Calculated properties

| formula | case | theory | remark | result |
|---|---|---|---|---|
| OH-terminated amorphous Al2O3 (7.2 OH nm⁻²) | bis(cyclopentadienyl)dihydridomolybdenum adsorbed on a full inhibitor layer of aniline (bound by aniline + OH* → C6H6N* + H2O; 4.5 per nm²), less one molecule per cell,, cell footprint 1.11 nm² | HSE06-D3(BJ)//r2SCAN+rVV10 | not checked against measurements; one patch of a glass that a learned potential made; the slab has a lower form | molecular adsorption energy, E(surface + molecule) − E(surface) − E(molecule) -0.76 eV |
| hydrogen interstitial defect in amorphous In-Ga-Zn oxide of metal composition In:Ga:Zn = 3:2:1 | sample mean | DFT (r2SCAN) | a learned potential made the glass; not checked against measurements; the RPA puts such levels lower in energy; some of its traps are shallow in r2SCAN, and may ionise in a larger cell | depth of the thermodynamic transition level ε(+1/-1) below the CBM, using the most stable site for each charge -0.78 eV |
| clean W(110) surface | reaction Hf(NMe2)4 → Hf(NMe2)3* + NMe2* (Hf(NMe2)4 = tetrakis(dimethylamido)hafnium) at a full inhibitor layer of ethanethiol (bound by EtSH → C2H5S* + ½ H2; 6.1 per nm²), less one molecule per cell,, supercell area 1.48 nm², p_gas = 10 Pa | transition-state theory on r2SCAN+rVV10 | not checked against measurements; an unconfirmed saddle; with estimated vibrations | log10 of the first-order pre-exponential factor for reaction of the adsorbed species in s⁻¹ at 250 °C 8.2; lg(k/s⁻¹) for the reaction starting from the adsorbed state, 250 °C -11.0 |
| clean (10-10)-oriented GaN surface | reaction N2H4(g) → NH2* + NH2* (dissociative adsorption; NH2 goes to the Ga atom and NH2 to the N atom) at two top atoms that surface each other across a trough (bare Ga and bare N), cell cross-section 1.32 nm² parallel to the surface | r2SCAN+rVV10 | - | ΔZPE‡ (transition state minus adsorbed state) -0.15 eV; zero-point energy correction to the transition-state energy relative to the separated reactants -0.07 eV; ZPE correction to the adsorption energy of the unreacted adsorbed state 0.08 eV; ZPE correction to the reaction energy, separated reactants → product 0.03 eV |
| isolated neutral Be–Re atom pair | lowest-lying state found, rV(r)/(Z_1Z_2) in atomic units | scalar-relativistic r2SCAN | not checked against measurements; lacks spin-orbit coupling, which matters here | screening function at an interatomic distance of 1.3 Å 0.00263; screening function at an interatomic distance of 1.4 Å 0.00168; screening function at an interatomic distance of 1.5 Å 0.000963; screening function at an interatomic distance of 1.6 Å 0.000429; screening function at an interatomic distance of 1.8 Å -0.000194; screening function at an interatomic distance of 2 Å -0.000460 |
| rearranged fluorinated monoclinic ZrO2(-111) with surface F, after 2-for-1 replacement of oxygen by fluorine (0.8 O replaced per nm²) | simulation cell with a 1.33 nm² cross-section parallel to the surface | r2SCAN+rVV10 | a rebuilt layer, which a real surface needn't reach | ΔV_vac relative to the unmodified surface, referenced to the bulk-like potential in the slab interior 0.09 eV |
| gas-phase reaction SiBr3CH3 → SiBr2CH2 + HBr | - | CCSD(T)//PBE0-D3(BJ) | - | ΔrH(298 K) 325.4 kJ mol⁻¹ |
| the gas-phase dissociation Re(O)H → ReH + O | - | B2GP-PLYP-D3(BJ)//ωB97X-D3(BJ) | not checked against measurements; includes a large, rough spin-orbit shift; a ground state's spin is unsure | bond dissociation energy at 0 K 6.57 eV |
| amorphous oxide with a metal composition of In:Ga:Zn = 1:3:2 | O atom (bonded to 1 Ga and 2 Zn; 3.02 Å from the defect) at interstitial H (charge +1; as a hydroxyl; nearest metals Ga at 2.3 Å, Zn at 2.7 Å, In at 2.7 Å, Ga at 2.9 Å and In at 2.9 Å) | DFT (r2SCAN) | not checked against measurements; a learned potential made the glass; without the cell's charged background, about 0.2 eV higher per unit of positive charge; with the core hole its sign may differ | initial-state O 1s core-level shift (CLS) from the mean O binding energy in the defect-free film -0.02 eV; initial-state contribution to the O 1s binding energy shift, referenced to the same atom with no defect present -0.03 eV |
| clean Cu(111) surface | reaction Hf(NMe2)4 → Hf(NMe2)3* + NMe2* (Hf(NMe2)4 = tetrakis(dimethylamido)hafnium) at a full inhibitor layer of diethyl sulfide (bound by Et2S → C4H9S* + ½ H2; 2.7 per nm²), less one molecule per cell,, supercell area 1.48 nm², p_gas = 10 Pa | transition-state theory on optB88-vdW//r2SCAN+rVV10 | not checked against measurements; an unconfirmed saddle; the inhibitors move aside, over an unknown barrier; with estimated vibrations | lg(k/s⁻¹) for the reaction starting from the adsorbed state, 250 °C -2.5 |
| 4H-CSi | pair made of Ti replacing Si and a Si monovacancy (Ti_Si–V_Si), 4H polytype, charge -3, spin 1/2, on the hexagonal site of Si and the quasi-cubic site of Si, about C1 symmetry, nucleus: Ti with 4 C at 1.85 to 2.19 Å, part of the defect, 4.32 Å from the atom with the most spin | DD-PBE0 on HSE06 geometries | - | N↑ − N↓ in the atom's Voronoi cell 0.005 electrons |
| amorphous InGaZnO4 with 6.9 OH per nm² | reaction aniline → NHPh* + H* (by N-H scission), 1.16 nm² cell | rev-vdW-DF2//r2SCAN+rVV10 | not checked against measurements; one patch of a glass that a learned potential made; the slab has a lower form | reaction energy to the adsorbed products, relative to the separated reactants -1.09 eV |
| thermal ALD of TiSi2 on Si-terminated C54-TiSi2(111) using a TiF4/SiH4/H2 pulse sequence | doses: 10 Pa for 2 s then 100 Pa for 10 s then 100 Pa for 10 s, with 5 s purges | a mean-field microkinetic model on optB88-vdW//rev-vdW-DF2 (worse than guessing on published processes) | this model missed its lab check; some by-products' volatility is assumed; saturation is unsure, as dense layers rebuild the surface; a dose's limit may be the assumed depth at some temperatures | low-temperature edge of the ALD window for temperatures scanned from 50 to 400 °C 175 °C; upper temperature limit of the ALD window (scanned from 50 to 400 °C) 400 °C |
| amorphous In-Zn oxide (In:Zn = 1:3) | O atom (of a hydroxyl; neighbours Zn at 2.05 Å (which has 4 O), Zn at 2.09 Å (4 O), Zn at 2.13 Å (5 O); H at 0.968 Å; 0.97 Å from the defect) at interstitial H (charge +1; as a hydroxyl; nearest metals Zn at 2.3 Å, Zn at 2.4 Å, Zn at 2.5 Å, Zn at 2.6 Å and Zn at 2.7 Å), 1 eV broadening, energy scale calibrated to ZnO's measured peak | r2SCAN with half a core hole | such values missed their lab check; a learned potential made the glass | photon energy at which the O K-edge absorption cross section first reaches 0.25 Mb 533.42 eV; center of mass of the O K-edge XAS spectrum between 528 and 548 eV 540.09 eV; O K-edge XAS peak position (1st of 2 peaks) 535.4 eV; O K-edge XAS peak position (peak 2 of 2) 538.8 eV |
| gaseous MoO2Cl(OiPr)⁺ | doublet, cation of: chloro(isopropoxo)dioxomolybdenum | ωB97X-D3(BJ) | the ion is at best metastable | zero-point energy 2.832 eV |
| gas-phase reaction SeCl(NHtBu) → SeCl + NHtBu | - | ωB97M-V//PBE0-D3(BJ) | not checked against measurements | enthalpy of bond dissociation at 298 K 246.2 kJ mol⁻¹; ΔrG (298 K, 1 bar) 196 kJ mol⁻¹; ΔrG (500 K, 1 bar) 161 kJ mol⁻¹; ΔrG (700 K, 1 bar) 125 kJ mol⁻¹ |
| polar orthorhombic (Pca21) HfO2 with Y on 6.25% of the cation sites and F on 3.12% of the anion sites | σ = 0, single SQS configuration, Hf30Y2O62F2 | r2SCAN+rVV10 | - | mean Born dynamical charge of Y 3.96 e; mean Born dynamical charge of Hf 5.17 e; mean Born dynamical charge of O -2.58 e; mean Born dynamical charge of F -1.55 e |
| low-k organosilicate glass (SiCOH) with a 1:3 CH3:Si ratio (Si30C10O55H30 supercell) | one Xe atom, at the bottleneck of one simulation cell, centered 1.5 Å from the nearest atom of the unperturbed glass, shortest guest–host contact Xe···H 2.81 Å | r2SCAN+rVV10 | not checked against measurements; the glass is a bond-switching model | gas permeation barrier, taken as the maximum insertion energy along the easiest path through the glass with respect to the free gas 1.01 eV; ETS − E_min for diffusion (TS: highest point of the easiest path through the glass, min: lowest-energy site) 1.29 eV; ZPE correction to the activation energy of permeation 0.01 eV |
| gaseous Mo(Me-amd) | name: (N,N'-dimethylacetamidinato)molybdenum | ωB97M-V without VV10//ωB97X-D3(BJ) | - | permanent electric dipole moment 2.44 D |
| near-interface Si dangling bond with three O back-bonds at SiO2/Si-strained Si0.75Ge0.25(110) | d_int = 4.3 Å (in a-SiO2, from interface #2) | TASK | one site in one model; one charge is only metastable; the same calculation in HSE06 missed its lab check | energy of the +1/0 transition level relative to the valence-band edge of Si0.75Ge0.25 -0.27 eV; energy of the 0/-1 transition level relative to the valence-band edge of Si0.75Ge0.25 1.83 eV |
| wurtzite AlN | As replacing N (As_N), charge +1, spin 1/2, about C3v symmetry, nucleus: N with 4 Al at 1.88 to 1.91 Å, 3.19 Å from the atom with the most spin, mean of 3 alike | r2SCAN on HSE06 geometries | in a test radical the isotropic part was over 25% off the all-electron value | ¹⁴N isotropic hyperfine coupling constant 5.99 MHz; ¹⁴N dipolar HFCC A_dip (A∥ = A_iso + 2A_dip) 2.51 MHz |
| amorphous oxide with a metal composition of In:Ga:Zn = 5:1:6 | Zn atom (bonded to 4 O; 2.70 Å from the defect) at interstitial H (charge +1; as a hydroxyl; nearest metals Zn at 2.5 Å, In at 2.5 Å, Ga at 2.6 Å, Zn at 2.7 Å and Zn at 3.0 Å) | DFT (r2SCAN) | such values missed their lab check; a learned potential made the glass; includes a lasting rearrangement of the glass | zinc-67 quadrupolar coupling C_Q 31.5 MHz; asymmetry parameter η of the electric field gradient tensor 0.27 |
| the reaction TiCp2* → Ti(Cp)* + (Cp)* on Al-terminated Al3Ti(110) | - | harmonic transition-state theory on rev-vdW-DF2 | this method missed its lab check on barriers; a bond is so stretched that an adsorbate may be little more than its pieces | log₁₀ of the forward rate constant kf (s⁻¹) at 200 °C 11.2; log₁₀ of the forward rate constant kf (s⁻¹) at 300 °C 11.5; log₁₀ of the forward rate constant kf (s⁻¹) at 400 °C 11.6 |
| dimerized Si(100)-(2×1) with one terminal Si-H bond per dimer atom | etch step (*Si)2(*SiH)SiBr + HF(g) → (*Si)2SiBrF + *SiH2 (HF breaking the Si-Si dimer bond), computational cell spanning 1.18 nm² in the surface plane | transition-state theory on rev-vdW-DF2//r2SCAN+rVV10 | r2SCAN+rVV10 missed its lab check on barriers | common logarithm of the rate in s⁻¹ per empty site for crossing the barrier from the gas at 1 Torr and 25 °C -17.5; common logarithm of the rate in s⁻¹ per empty site for crossing the barrier from the gas at 1 Torr and 250 °C -8.6; common logarithm of the rate in s⁻¹ per empty site for crossing the barrier from the gas at 1 Torr and 600 °C -3.8; log10 of the rate constant in s⁻¹ for passage from the adsorbed state through the TS at 25 °C -12.8; log10 of the rate constant in s⁻¹ for passage from the adsorbed state through the TS at 250 °C -2.0; log10 of the rate constant in s⁻¹ for passage from the adsorbed state through the TS at 600 °C 3.8 |
| gas-phase reaction Zn(vinyl)Cl → ZnCl + vinyl | - | ωB97M(2)//PBE0-D3(BJ) | not checked against measurements | enthalpy of bond dissociation at 298 K 346.5 kJ mol⁻¹ |
| amorphous oxide with a metal composition of In:Ga:Zn = 1:2:1 | Ga atom (neighbours O at 1.82, 1.86, 1.89, 2.02 and 2.14 Å; nearest metal Zn at 3.01 Å), defect-free quenched configuration #3 | LAK ΔSCF on r2SCAN geometries | not checked against measurements; a learned potential made the glass | Ga 2p core-level shift (CLS) from the mean Ga binding energy in the pristine film 0.35 eV |
| hydroxylated monoclinic HfO2(-111), with 2.3 terminal OH, 2.3 bridging OH and 2.3 H2O per nm² | etch step *Hf + *OH + HCl(g) → *Hf-Cl + H2O(g) (HCl turning OH into H2O), 1.31 nm² cell | ωB97M-V//r2SCAN+rVV10 | not checked against measurements | ΔE (separated reactants → separated products) -0.45 eV; reaction energy from the separated reactants to the adsorbed products, before desorption -1.57 eV; desorption energy of the volatile product 1.12 eV |
| interstitial H in amorphous In-Ga-Zn oxide (In:Ga:Zn = 2:2:1) | - | HSE06 (relaxed in HSE06) | a learned potential made the glass; not checked against measurements | standard deviation across sites of the minimum activation energy for a single proton jump to another O, in the +1 charge state 0.21 eV |
| gaseous Ir(dmae) | name: (2-dimethylaminoethoxo)iridium | ωB97M-V//ωB97X-D3(BJ) | - | singlet–triplet electronic energy gap (ET − ES) 0.24 eV |
| rearranged RuH2Cl2⁺ → RuHCl2 + H⁺ (gas phase) | - | ωB97M-V//ωB97X-D3(BJ) | not checked against measurements | ΔE of dissociation at 0 K 6.82 eV |
| Ru thermal ALD on Ru(0001) with Ru(Me-amd)2(CO)2 as the precursor and CH3OH as the co-reactant | doses: 10 Pa for 2 s then 100 Pa for 10 s, with 5 s purges, Me-amd: N,N'-dimethylacetamidinate | a mean-field microkinetic model on r2SCAN+rVV10//rev-vdW-DF2 (worse than guessing on published processes) | this model missed its lab check; the model has no sink for the precursor's carbon, so any that stays limits growth; no growth of Ru, with solid C favoured; that may be false, as this functional puts deposition too far uphill | net number of Ru atoms deposited per unit area per cycle at 100 °C 0.00 atoms/nm²; net number of Ru atoms deposited per unit area per cycle at 200 °C 0.00 atoms/nm²; net number of Ru atoms deposited per unit area per cycle at 300 °C 0.00 atoms/nm²; net number of Ru atoms deposited per unit area per cycle at 400 °C 0.00 atoms/nm² |
| clean Si0.75Ge0.25(001)-2×1, strained to the lattice of Si (−1.0%) | reaction Si2H6(g) → Si2H5* + H* (dissociative adsorption) at the two atoms of one dimer (bare Ge and bare Ge), 2.36 nm² cell | transition-state theory on r2SCAN+rVV10 | this method missed its lab check on barriers; one random arrangement of the alloy | common logarithm of the rate constant in s⁻¹ for the adsorbed reactant to cross the barrier at 800 °C 9.6; common logarithm of the rate constant in s⁻¹ for the adsorbed reactant to cross the barrier at 1000 °C 10.0 |